At the mBEEF level, PtPd$_2$Al (space group I4/mcm) shows a density of states within about 0.2 eV of the Fermi level of 0.543 states/eV per atom.
According to HSE06 hybrid DFT, Mn (space group Cmcm) has a density of states within about 0.4 eV of the Fermi level of 0.827 states/eV per atom.
According to r2SCAN meta-GGA, AuAg$_6$Zn$_2$ (space group C2/m) has a volume of 16.6 Å³/atom.
According to DFT (PBEsol), MoWIr2Rh6Ni6 (space group I-42m, tetragonal) has a formation energy of -0.02 eV/atom.
According to HSE06 hybrid DFT, the PdAgS$_4$ (010) surface (space group P2/c) (film thickness 3.9 Å) (remark: doubtful: it includes the strain energy of another functional's geometry) has a surface energy of 0.07 J/m2.
According to r2SCAN meta-GGA, Se-site Cl (Cl$_\text{Se}$) (site 1 of 3) in Cd$_3$Hg$_2$Se$_5$ (space group Imm2) (20% Cl substitution) has a theoretical gap between filled and empty levels of 0.000 eV.
According to r2SCAN meta-GGA, the MnAu$_3$ (0001) surface (space group P6$_3$/mmc) (film thickness 11.7 Å) (remark: not the ground state) has a magnetic moment of 1.17 μB/atom.
According to rev-vdW-DF2, CuAl$_4$ (space group I4/mmm) has a density of states within about 0.4 eV of the Fermi level of 0.337 states/eV per atom.
At the r2SCAN meta-GGA level, SrZn$_2$Sn$_2$ (space group P2$_1$/m) shows a volume of 24.2 Å³/atom.
According to r2SCAN meta-GGA, a neutral Rh-on-Al antisite (next to 10 Al and 1 Ru) in RuRhAl12 (space group Amm2) (28-atom cell, from the pure elements) has a formation energy of -2.23 eV.
At the DFT-LDA level, C substituting for N in Ti3Ga2N (space group P4132) (1 in 4) (remark: doubtful: it includes the strain energy of another functional's geometry) shows a substitution energy of 2.87 eV.
According to HSE06+D3(BJ), TiPt4S10 (space group P-3m1) has a theoretical widest gap near the Fermi level of 0.594 eV and a theoretical gap between filled and empty levels of 0.594 eV.
At the r2SCAN+rVV10 level, Sr-site In (In$_\text{Sr}$) in strontium dioxide (space group Cmcm) (1-in-12 replacement) shows a net spin moment of the cell of 1 μB and a largest spin moment on one atom of 0.322 μB.
At the v2-sregTM level, an isolated sheet of vanadium(IV) selenide (space group Cmce) (2-layer) shows a magnetic moment of 0.33 μB/atom.
At the DFT-LDA level, N-site B (B$_\text{N}$) in CaNiCN (space group P4/nmm) (1-in-8 replacement) (remark: doubtful: it includes the strain energy of another functional's geometry) shows a substitution energy of 4.28 eV.
According to HSE06 hybrid DFT, Sc$_5$CoAg$_4$ (space group P4/mmm) has a theoretical band gap of 0.00 eV.